Computed values

* Mo(110), with half a layer of O in threefold hollows (2×1), C atom (in C9H24HfN3; bonded to 2 H, N and C; one of 3 alike) of reacted Hf(NEtMe)4 (split into C9H24HfN3 (on Mo and O) and C3H8N (on Mo)), coverage 0.55 per nm²: r2SCAN+rVV10 (remark: other products may be lower) shortest bond length C-H 1.09 Å, longest bond length C-H 1.10 Å, bond length C-N 1.46 Å, bond length C-C 1.53 Å, height above the adsorbate-free surface's top heavy atom 4.5 Å
* α-cristobalite SiO2(101) with 4.9 Q3 silanols (single Si-OH) per nm², reaction O-Cu(hfac)* + H2 → O-CuH* + Hhfac (co-reactant's ligand exchange; following O-H* + Cu(hfac)2 → O-Cu(hfac)* + Hhfac; the grafted Cu is bonded to one O of the surface), 1.63 nm² slab cell: transition-state theory on r2SCAN+rVV10 (remark: this method missed its lab check on barriers; the products lie above the transition state) log10 of the rate of crossing the barrier in s⁻¹ (from the gas at 1 Torr, per free site, 100 °C) -8.5, log10 of the rate of crossing the barrier in s⁻¹ (from the gas at 1 Torr, per free site, 200 °C) -5.9, log10 of the rate of crossing the barrier in s⁻¹ (from the gas at 1 Torr, per free site, 300 °C) -4.2, log10 of the rate of crossing the barrier in s⁻¹ (from the gas at 1 Torr, per free site, 400 °C) -3.0, log10 of the rate constant of crossing the barrier in s⁻¹ (from the adsorbed state, 100 °C) -3.3, log10 of the rate constant of crossing the barrier in s⁻¹ (from the adsorbed state, 200 °C) -0.3